Calculated properties

At the r2SCAN level, substitutional vanadium on the Mn site in MnPtNi2N [P4/mmm] (sublattice concentration 1/8) shows a DOS within ~0.4 eV of E_F of 0.740 states/eV per atom, a spin polarisation near the Fermi level of -24.07 %, a total magnetization of the cell of 1.69 μ_B and a largest local magnetic moment (spin contribution) of 3.315 μ_B. At the r2SCAN level, substitutional Ga on the Sb site (site 1 of 2) in MnCoSb [Fm-3m] (sublattice concentration 1/8) shows a DOS within ~0.4 eV of E_F of 0.453 states/eV per atom, a spin polarisation near the Fermi level of 11.47 %, a total magnetization of the cell of 33.88 μ_B and a largest local magnetic moment (spin contribution) of 3.987 μ_B. According to PBEsol, Sc4SnGeN [Cmcm] has a DOS within ~0.4 eV of E_F of 0.641 states/eV per atom and a mixing energy relative to Sc4Sn2N and Sc4Ge2N in the I4/mmm structure of 16.09 meV/atom. At the vdW-DF3-opt1 level, Si substituting for In (4-fold site) in Ba2AuIn3Al4 [P-4m2] (6.67% Si) shows a DOS within ~0.4 eV of E_F of 0.392 states/eV per atom. At the PBEsol level, In2TaNbN4 [P-6m2] shows a DOS within ~0.4 eV of E_F of 0.097 states/eV per atom. According to PBEsol, substitutional Ti on the Nb site in ordered Ta0.75Nb0.25W [Pmmm] (sublattice concentration 1/4) has a DOS within ~0.4 eV of E_F of 0.782 states/eV per atom. According to rMGGAC, La2Ir3RhSi4 [C222] has a DOS within ~0.4 eV of E_F of 0.359 states/eV per atom. According to MVS, a neutral Ir-site vacancy (6-fold site) in Y3Ir7B2 [C2/m] (36-atom simulation cell) has a DOS within ~0.4 eV of E_F of 0.656 states/eV per atom. According to r²SCAN+rVV10, substitutional Mo on the Ta site in L12 TaCo3 (sublattice concentration 1/8) has a DOS within ~0.4 eV of E_F of 0.793 states/eV per atom. According to PBEsol, a neutral Ag vacancy (next to 11 Ag and 1 Cr) in CrAg8 [I4/mmm] (27-atom cell) has a DOS within ~0.4 eV of E_F of 0.328 states/eV per atom, a total magnetization of the cell of 13.31 μ_B and a largest local magnetic moment (spin contribution) of 3.914 μ_B. At the WC level, Nb3Te4 [P63/m] shows a DOS within ~0.4 eV of E_F of 0.481 states/eV per atom. According to r2SCAN, W substituting for Ta (site 1 of 2) in Ta4SnC2As [P-6m2] (1 in 16) has a DOS within ~0.4 eV of E_F of 0.380 states/eV per atom. According to r2SCAN, substitutional La on the Yb site in Yb4Os7Ge6 [Im-3m] (sublattice concentration 1/8) (remark: doubtful) has a DOS within ~0.4 eV of E_F of 1.631 states/eV per atom. At the HSE06 level, neutral antisite In on the Sb sublattice (4-fold site) in Ca2Pd4InSb3 [P-4m2] (30-atom simulation cell) shows a DOS within ~0.4 eV of E_F of 0.399 states/eV per atom. At the PBEsol level, substitutional Ni on the Cr site in CrRh2Sn [P4/mmm] (sublattice concentration 1/8) shows a DOS within ~0.4 eV of E_F of 0.786 states/eV per atom, a spin polarisation near the Fermi level of 51.61 %, a total magnetization of the cell of 23.28 μ_B and a largest local magnetic moment (spin contribution) of 3.162 μ_B. According to BEEF-vdW, substitutional Zn on the Ru site in RuB [P-6m2] (12.5% Zn doping) has a DOS within ~0.4 eV of E_F of 0.261 states/eV per atom. At the r2SCAN level, La4PtAu2Pb [Cm] shows a DOS within ~0.4 eV of E_F of 0.782 states/eV per atom and a mixing energy relative to La4Au3Pb and La4Pt3Pb in the Pmm2 structure of 0.134 meV/atom. According to r²SCAN+SOC, a neutral Hg interstitial in Fr2HgF6 [Fm-3m] (36-atom simulation cell) (remark: doubtful: the average over energy may be far from the value at the Fermi level itself, and can even change the other way) has a DOS within ~0.4 eV of E_F of 0.481 states/eV per atom. At the HSE06 level, substitutional Ag on the Pt site (next to 8 Pt, 2 Sb and 2 Zn) in Pt6ZnSb [P4/mmm] (sublattice concentration 1/24) shows a DOS within ~0.4 eV of E_F of 0.336 states/eV per atom. According to r2SCAN, the neutral Cu interstitial in Si11C [P-4m2] (48-atom simulation cell) has a DOS within ~0.4 eV of E_F of 0.105 states/eV per atom. At the PBEsol level, Y6AsP4Bi [C2/m] shows a DOS within ~0.4 eV of E_F of 0.165 states/eV per atom and a mixing energy relative to Y6As5Bi and Y6P5Bi in the C2/m structure of 3.333 meV/atom. At the BEEF-vdW level, a neutral In vacancy (7-fold site) in Rh3In4 [R-3m] (28-atom cell) shows a DOS within ~0.4 eV of E_F of 0.530 states/eV per atom. At the r2SCAN level, Ni2AuGa [P4/mmm] shows a DOS within ~0.4 eV of E_F of 0.649 states/eV per atom. At the r²SCAN+SOC level, substitutional Pd on the Au site (next to 6 Al) in Sr2Au5Al5 [Pmmm] (sublattice concentration 1/10) shows a DOS within ~0.4 eV of E_F of 0.377 states/eV per atom. At the r2SCAN level, neutral antisite Cu on the Au sublattice in GdAuCu4 [F-43m] (24-atom simulation cell) shows a DOS within ~0.4 eV of E_F of 0.455 states/eV per atom, a spin polarisation near the Fermi level of -7.25 %, a total magnetization of the cell of 29.2 μ_B and a largest local magnetic moment (spin contribution) of 6.835 μ_B. At the r²SCAN+rVV10 level, a neutral Au-site vacancy in PtPd6Au2 [C2/m] (36-atom simulation cell) shows a DOS within ~0.4 eV of E_F of 1.412 states/eV per atom. According to HSE06, Pd2CuIn [P3m1] has a DOS within ~0.4 eV of E_F of 0.343 states/eV per atom. According to r²SCAN+SOC, a neutral H interstitial in Hf3Zr3NiSb2 [P31m] (27-atom cell) has a DOS within ~0.4 eV of E_F of 0.607 states/eV per atom. According to SOGGA, substitutional Sn on the Ga site (site 4 of 4) in ordered Ga0.7Al0.3 [P-1] (sublattice concentration 1/28) (remark: doubtful: the cells may differ in a second way, such as a distortion that only some of them made, so their differences needn't come from the stated change) has a DOS within ~0.4 eV of E_F of 0.367 states/eV per atom. According to BLYP, MoSi2-type Au2Al has a DOS within ~0.4 eV of E_F of 0.232 states/eV per atom. At the rMS-RPBEl level, Cr3PdN [Pm-3m] (remark: not the ground state; doubtful) shows a DOS within ~0.4 eV of E_F of 1.194 states/eV per atom. At the HSE06 level, MoRu5Co [P3m1] shows a DOS within ~0.4 eV of E_F of 0.684 states/eV per atom and a largest local magnetic moment (spin contribution) of 2.224 μ_B.